Computed values

## gaseous ZrS⁺, doublet, cation of: zirconium monosulfide
ωB97X-D3(BJ) results
R_Zr–S: 2.126 Å

## gaseous Zr(SH), name: (sulfanyl)zirconium
ωB97X-D3(BJ) results
remark: a ground state's spin is unsure; the neutral has a lower form
R_Zr–S: 2.425 Å